## Rb12GaGe4TaS18 in Cm
r2SCAN+rVV10 results
total magnetic moment per atom: 0.00 μ_B/atom

## CoPd2Au2 in I4/mmm
r²SCAN results
remark: the magnetic order is undecided
total magnetic moment per atom: 0.00 μ_B/atom